With PBEsol, we obtain for BaSr3Co2Pd2N2 (Fmmm) (remark: doubtful: the cell and its end members may not have kept one structure) a ΔH_mix relative to Sr2CoPdN (P4/mmm) and Ba2CoPdN (P4/mmm) of 8.707 meV per atom. With LDA, we obtain for Ba3SrCo2Pd2N2 (Fmmm, no. 69) (remark: doubtful: it includes the strain energy of another functional's geometry) a ΔH_mix relative to Sr2CoPdN (P4/mmm) and Ba2CoPdN (P4/mmm) of 9.008 meV per atom.